First-principles data

* tetragonal Ag2 Hg1 Pb1 Te4 (I-42m, #121): HSE06 (remark: doubtful: it includes the strain energy of another functional's geometry) formation energy -0.18 eV per atom